Computed values

| Crystal | Case | Theory | Remark | Energy of molecular adsorption, with negative values meaning bound [eV] |
|---|---|---|---|---|
| amorphous HfO2 with 6.7 OH per nm² | HfCl4 adsorbed on a full inhibitor layer of trichloro(propyl)silane (bound by Si(nPr)Cl3 + H* → SiC3H7Cl2* + HCl; 2.5 per nm²), less one molecule per cell,, 1.19 nm² cell | optB88-vdW//r2SCAN+rVV10 | not checked against measurements; one patch of a glass that a learned potential made | -1.80 |